compound; symmetry; system; measured; functional; remark; result
orthorhombic Sn2Pr; Cmmm, no. 65; -; -; DFT-r2SCAN; -; "photon-energy span of the hyperbolic band 0.00 eV; C* (CIE L*C*h) 3; lightness L* 78; redness (a*) 2; b* 2; minimum plasma energy over polarizations 2.72 eV"
orthorhombic AuY3O; Cmcm, no. 63; (130) face; -; r²SCAN+rVV10; -; E_vac − EF 3.2 eV
monoclinic CaBr4; C2/m, no. 12; -; -; DFT-HSE06; -; calculated minimum direct band gap 3.16 eV
orthorhombic VCdCuO4; Cmcm, no. 63; -; -; BSE on r²SCAN; -; "linear dichroism at the O 1s absorption edge 3.10 Mb; BSE core-exciton binding energy of the first O K-edge peak 1.7 eV"
rhombohedral AlGaO2; R-3m, no. 166; -; -; DFT-r2SCAN; -; B0 177 GPa
orthorhombic PbAg2Te2S; Cmc21, no. 36; -; -; DFT-HSE06; -; calculated energy band gap 0.1 eV
Sc4GeSe3; I4/mmm; -; -; DFT-r2SCAN; -; "r2SCAN resistivity of a square wire of width 8 nm at room temperature, including any spin-orbit correction 34.5 μΩ-cm; Drude relaxation time at room temperature (r2SCAN, with any spin-orbit correction) 11.4 fs; r2SCAN Ziman electron-phonon resistivity at 77 K, SOC-corrected where applicable 3.08 μΩ-cm; r²SCAN intraband plasma frequency with spin-orbit coupling correction, if any 4.22 eV; temperature coefficient of the phonon-limited resistivity at room temperature (r2SCAN, with any spin-orbit correction) 0.372 % per K; maximum-to-minimum directional resistivity ratio from r2SCAN with any spin-orbit coupling correction 1.33"
tetragonal AlSb2Te; P4/mmm, no. 123; (110) face; -; r²SCAN+rVV10; -; surface energy γ 0.4 J/m²
tetragonal InLaO; P4/nmm, no. 129; -; -; DFT-r2SCAN; -; "second-highest principal plasma energy divided by the highest 1; flat-surface absorptance averaged over the solar spectrum 43 %; visible light transmittance of a film 200 nm thick 0.00 %; negative of the ratio of the real to the imaginary part of the permittivity at 555 nm 0.15; reflectance R at λ = 555 nm 60 %; ΔR between polarizations at 555 nm 29 points"
cubic Nd2SrO4; Fd-3m, no. 227; -; -; DFT-r2SCAN; -; B0 104 GPa
rhombohedral IrMg3O6; R-3, no. 148; -; -; Boltzmann equation in r²SCAN; -; "off-diagonal share of the lattice thermal conductivity at room temperature from r2SCAN Boltzmann transport 11.27 %; average frequency-normalised phonon linewidth at room temperature (Boltzmann transport, r2SCAN) 2.48 %"
monoclinic CoCuAg2O4; P2/m, no. 10; -; -; r²SCAN+U+rVV10; -; magnetization M 0.0 μB/atom
tetragonal Ga2AgAsSe2; I-4m2, no. 119; -; -; r²SCAN+rVV10; -; "κL along a at room temperature (BTE, r2SCAN) 2.19 W/(m·K); lattice thermal conductivity along the b axis at room temperature (BTE, r2SCAN) 2.19 W/(m·K); c-axis lattice thermal conductivity at room temperature from the Boltzmann transport equation with r2SCAN 0.71 W/(m·K); thermal-conductivity-weighted median phonon mean free path at room temperature from r2SCAN BTE calculations 9.5 nm; average LTC at room temperature excluding isotope scattering, from r2SCAN Boltzmann transport calculations 1.72 W/(m·K); τ_4ph⁻¹/τ_tot⁻¹ for heat-carrying modes (r2SCAN-BTE, T = 300 K) 27.0 %"
tetragonal Al4Fe8Er; I4/mmm, no. 139; -; -; DFT-r2SCAN; 4f moments left out; "site magnetic moment (max.) 2.83 μB; μ_0M_s 1.22 T; spin polarization ratio at the Fermi energy (absolute value) 27 %; energy change from FM to the most stable non-FM ordering 86 meV per magnetic atom"
tetragonal ZnMgS2; P-4m2, no. 115; -; -; Boltzmann equation in r²SCAN; -; "off-diagonal share of the lattice thermal conductivity at room temperature from r2SCAN Boltzmann transport 0.51 %; κL,max/κL,min at room temperature (r2SCAN, BTE) 1.26; lowest directional κL at room temperature (r2SCAN, phonon BTE) 15.10 W/(m·K); mode-averaged phonon linewidth normalized by frequency at room temperature with the r2SCAN meta-GGA 1.0 %; directionally averaged lattice thermal conductivity κL at room temperature from the r2SCAN phonon BTE 17.67 W/(m·K)"
hexagonal Co6YP4; P-6m2, no. 187; -; -; DFT-r2SCAN; -; "site magnetic moment (max.) 0.78 μB; μ_0M_s 0.00 T; spin polarization ratio at the Fermi energy (absolute value) 0.00 %; energy change from FM to the most stable non-FM ordering -11 meV per magnetic atom"
monoclinic Bi4Ca3Sr2; P21/c, no. 14; -; -; Meep, on r²SCAN with the gap of HSE06; -; "wire grid polarizer contrast ratio at 193 nm 12.4 dB; transmission of the wire grid at 193 nm 26 %"
monoclinic Cd3PdSr2; Cm, no. 8; -; -; DFT-r2SCAN; -; volume 27 A^3/atom
trigonal Au3RbSe2; P-3m1, no. 164; -; -; rev-vdW-DF2; -; "density 8.13 g cm⁻³; energy relative to competing phases 5 meV/atom"
trigonal Zn2MoV2TiC2; P3m1, no. 156; -; -; DFT-r2SCAN; -; "density 6.59 g cm⁻³; energy relative to competing phases 87 meV/atom; Fermi-level density of states 0.46 per eV per atom"
orthorhombic MgBr2; Ibam, no. 72; -; -; HSE06+D3; -; "HSE06 maximum zone-center phonon frequency without the non-analytical term correction 366 cm⁻¹; HSE06 intensity of the strongest IR band as a share of the total IR intensity 47 %; HSE06 integrated intensity of the strongest infrared band 245 km/mol per formula unit; volume-normalised total infrared band strength at the HSE06 level 5.75 km/mol per Å³; strongest IR-active phonon frequency from the HSE06 hybrid functional 292 cm⁻¹"
θ-Al2O3; C2/m; -; band gap 7.4 eV (θ); DFT-HSE06; -; calculated energy band gap 6.6 eV
orthorhombic AlGd3O6; Cmc21, no. 36; -; -; Boltzmann equation in r²SCAN; without scattering by spins; "κL,max/κL,min at room temperature (r2SCAN, BTE) 1.64; lowest directional κL at room temperature (r2SCAN, phonon BTE) 3.63 W/(m·K); directionally averaged lattice thermal conductivity κL at room temperature from the r2SCAN phonon BTE 4.74 W/(m·K)"
Ti4CN3; R-3m; -; -; r²SCAN+DMFT at 600 K with no U on the anions; -; "ratio of DMFT to DFT optical spectral weight up to 0.5 eV 91 %; visible light transmittance of a 10 nm film (DMFT) 61.8 %; fraction of incident solar energy absorbed by the flat metal surface in DMFT 39 %; DMFT absorption coefficient at 633 nm 36.1 per μm; R(633 nm) from DMFT 43 %; paramagnetic gap from the DMFT optics calculation 0.0 eV"